DFT results

crystal	symmetry	system	theory	remark	result
Ti3Hf2C2N3	Imm2	neutral N vacancy (site 2 of 3), 50-atom cell, from the pure elements	PET-OMat-S (machine-learned potential)	-	E_form 2.8 eV
Ag₂SnTe₃	Cmc2₁, orthorhombic	(100) slab, thickness t = 6.7 Å	HSE06	-	ionisation energy 5.7 eV
RhNi₄CuAl₆	Amm2, orthorhombic	neutral Ni monovacancy (site 4 of 4), 24-atom supercell, elemental reference states	HSE06	doubtful: it includes the strain energy of another functional's geometry	E_form 1.3 eV
Mg₃Sc₉O₂	P3̄m1, trigonal	Cd incorporated on the Mg sublattice (site 2 of 2), 1 in every 6 substituted	BEEF-vdW	doubtful: it includes the strain energy of another functional's geometry	ΔE_sub -0.6 eV
Ru₄Ir₄Co	-	slab cut parallel to the (100) plane, thickness ≈ 8 Å, indices referred to the ordered cell	HSE06	doubtful	work function 4.3 eV
Y₅PdTe₄	I4/m, tetragonal	(100) slab, thickness t = 9.5 Å	PBEsol	-	work function 3.1 eV
Na3Sr3Sb2Bi	P-62m	(10-10) surface, 7.1 Å film	HSEsol+SOC	-	computed band gap E_g 0.5 eV
BaCu₂InS₄	I4̄2m, tetragonal	-	PBEsol	-	average DOS within approximately ±0.4 eV of the Fermi level 0.324 states/eV per atom
MgTaN₂	I4₁/amd, tetragonal	(101) slab, thickness t = 11.5 Å	r2SCAN+SOC	-	average DOS within approximately ±0.2 eV of the Fermi level 0.223 states/eV per atom
NiTi₂O₅	Cmcm, orthorhombic	-	HSE06	-	a-axis length 3.769 Å; lattice constant b 9.568 Å; cell length c 9.948 Å; theoretical density 4.341 g/cm³; average nearest-neighbor distance ⟨d_NN⟩ 1.876 Å; closest atom–atom distance 1.789 Å
ScZr₂Fe	P4mm, tetragonal	neutral Zr on the Sc site, 32-atom simulation cell	r2SCAN	-	average DOS within approximately ±0.4 eV of the Fermi level 0.880 states/eV per atom
Ba₂AuSi	R3m, rhombohedral	(112̄0) slab, thickness t = 8.9 Å	PBEsol	-	average DOS within approximately ±0.2 eV of the Fermi level 0.757 states/eV per atom
BaMnS2O8	P321	neutral Mn interstitial, 36-atom cell	PBEsol	-	total spin moment per cell 18 Bohr magnetons; maximum local spin moment 4.048 Bohr magnetons
Fe3Al	P63/mmc	-	r2SCAN	-	average volume per atom 12 A^3/atom
Ca₂Co₄Ge₃P	P4mm, tetragonal	neutral Co monovacancy (next to 4 Ge), 40-atom simulation cell	vdW-DF-C09	-	average DOS within approximately ±0.4 eV of the Fermi level 0.642 states/eV per atom; electron spin polarization in an energy window around E_F 5.52 %; total spin moment per cell 2.26 Bohr magnetons; maximum local spin moment 0.308 Bohr magnetons
Nb₂Mo₃Si₁₀	Fmmm, orthorhombic	(001) slab, thickness t = 11.4 Å	PBEsol	-	work function 3.8 eV
ScBiFe₂O₆	R3, rhombohedral	-	r2SCAN	-	formation enthalpy -2.0 eV/atom
PtAg₃	Pm3̄m, cubic	Bi incorporated on the Ag sublattice, 1 in every 24 substituted	PBEsol	-	average DOS within approximately ±0.4 eV of the Fermi level 0.275 states/eV per atom
Sr₂CaAl₉	R3̄m, rhombohedral	Ba incorporated on the Sr sublattice, 1 in every 8 substituted	WC	-	average DOS within approximately ±0.4 eV of the Fermi level 0.412 states/eV per atom
In₆NP₄As	R3, rhombohedral	-	PBEsol	-	formation enthalpy -0.1 eV/atom
FeMo3B4	Pm	-	HISS	-	computed band gap E_g 0.0 eV
HfFeGe	P4/nmm, tetragonal	neutral Ge monovacancy, 24-atom simulation cell	HSE06	-	average DOS within approximately ±0.4 eV of the Fermi level 0.373 states/eV per atom; electron spin polarization in an energy window around E_F -26.24 %; total spin moment per cell 19.33 Bohr magnetons; maximum local spin moment 2.900 Bohr magnetons
Ti₃Nb₂	I4/mmm, tetragonal	neutral interstitial H, 25-atom simulation cell	PBEsol+DMFT	-	maximum PM-phase persistent d-shell moment 0.222 Bohr magnetons; maximum instantaneous local moment of a d shell 1.772 Bohr magnetons
Ba3NiN2O	P4/mmm	S substituting for N, 1 in 8	r2SCAN	-	a-axis length 4.092 Å; cell length c 9.276 Å; mean nearest-neighbor distance d_NN of the dopant site 2.108 Å; change in cell volume per atom 3.484 %
ordered Ti₄Al₀.₅Ga₂.₅	C2/m, monoclinic	-	SevenNet-0 (machine-learned potential)	-	bulk modulus B 118 GPa
InGaAl₂Se₆	Cm, monoclinic	-	r2SCAN+D3(BJ)	-	electron band mass 0.21 m₀
Rb₂TeO₂F₄	I4/m, tetragonal	-	r2SCAN	-	electron band mass 0.88 m₀
CaNb₂O₆	C2/m, monoclinic	-	r2SCAN	doubtful	harmonic average of the effective mass of holes over crystal directions 1.494 m₀
Pb₃CdSn₂S₆	P1̄, triclinic	neutral Pb monovacancy (site 2 of 2), 36-atom supercell, elemental reference states	HSE06	doubtful: it includes the strain energy of another functional's geometry	E_form 0.9 eV
Cu₂GeS₂Se	Imm2, orthorhombic	(010) slab, thickness t = 11.2 Å	LDA	-	average DOS within approximately ±0.2 eV of the Fermi level 0.041 states/eV per atom
TlGeI₃	Pnma, orthorhombic	(010) slab, thickness t = 6.5 Å	HSE06	-	computed band gap E_g 2.8 eV
Y₂Sc₃In₂N₇	I4mm, tetragonal	C incorporated on the N sublattice (next to 1 In and 5 Sc), with 7.14% carbon	PBEsol	-	computed ε(lowest unoccupied) − ε(highest occupied) 0.000 eV